Calculated properties

Calculations on a neutral Y-on-Sc antisite (YSc) in Mg2ScY3 (P4/mmm) (54-atom cell, from the pure elements) with GGA-PBEsol yield a formation energy of -0.03 eV.